Simulation summary

amorphous phase of InGaZnO$_{4}$ (3 K/ps quench), Zn atom (neighbours O at 1.96, 1.96, 2.00, 2.14 and 2.34 Å; nearest metal Ga at 2.80 Å; 3.02 Å from the defect) at interstitial H (charge +1; as a hydroxyl; nearest metals Zn at 2.4 Å, In at 2.7 Å, Zn at 2.9 Å, Ga at 3.0 Å and Zn at 3.0 Å) / LAK ΔSCF on r2SCAN geometries (remark: not checked against measurements; a learned potential made the glass; includes a lasting rearrangement of the glass; without the cell's charged background, about 0.2 eV higher per unit of positive charge) / XPS chemical shift ΔE$_{b}$ of the Zn 2p level relative to its mean in the defect-free film: -0.18 eV